Computed values

We ran r2SCAN meta-GGA on O at the Σ13 (510)[001] symmetric tilt grain boundary in bcc Mo (interstitial, 1.32 solute atoms per nm²) and found that its minimum O-Mo distance is 1.99 Å, its Bader charge of the O solute is -1.22 e and its extra boundary-normal displacement of the grains compared with the clean boundary (positive = expansion) is 0.08 Å.